Simulation summary

| crystal | case | functional | hole effective mass (harmonic mean over directions) [m0] |
|---|---|---|---|
| calcium hydride chloride (CaHCl) | 2D form | DFT (PBE) | 5.036 |
| anti-Ruddlesden–Popper Ca₄As₂O | - | DFT (PBE) | 0.333 |